| Compound | Space group | Case | Method | Remark | Result |
|---|---|---|---|---|---|
| trigonal AlGaP$_2$ (aluminum gallium phosphide) | P-3m1, trigonal | - | PBEsol+D3(BJ) | - | density of states N(E) averaged over approximately E$_F$ ± 0.2 eV 0.304 states/eV per atom |
| AgSn | P4/mmm | - | PBEsol | - | density of states N(E) averaged over approximately E$_F$ ± 0.2 eV 0.369 states/eV per atom; ⟨v$_F$⟩ 11.75 10⁵ m/s |
| rhombohedral Co-Ni-Al compound Co$_2$Ni$_2$Al$_3$ | R-3m, rhombohedral | +2.4% biaxial strain parallel to (0001) | PW91 | - | density of states N(E) averaged over approximately E$_F$ ± 0.2 eV 1.061 states/eV per atom; electron spin polarization in an energy window around E$_F$ -42.87 %; highest spin moment of any atom 1.026 μB |
| rhombohedral Ca$_3$SiGe$_5$ | R3, rhombohedral | - | PBE | - | density of states N(E) averaged over approximately E$_F$ ± 0.2 eV 0.129 states/eV per atom |
| dhcp Pd | - | - | TPSS | - | density of states N(E) averaged over approximately E$_F$ ± 0.2 eV 2.174 states/eV per atom; ⟨v$_F$⟩ 2.342 10⁵ m/s |
| monoclinic Ag-In compound AgIn$_2$ | C2/m, monoclinic | - | PBEsol | - | density of states N(E) averaged over approximately E$_F$ ± 0.2 eV 0.380 states/eV per atom; ⟨v$_F$⟩ 11.08 10⁵ m/s |
| CsCl-type CuTi | - | - | PBE | doubtful | density of states N(E) averaged over approximately E$_F$ ± 0.2 eV 0.754 states/eV per atom; electron spin polarization in an energy window around E$_F$ -6.77 % |
| tetragonal Sr$_2$RuNbO$_6$ (strontium ruthenium niobium oxide) | P4/mmm, tetragonal | under 4.5 GPa pressure | r2SCAN | doubtful | density of states N(E) averaged over approximately E$_F$ ± 0.2 eV 0.144 states/eV per atom; electron spin polarization in an energy window around E$_F$ -86.16 %; highest spin moment of any atom 0.605 μB |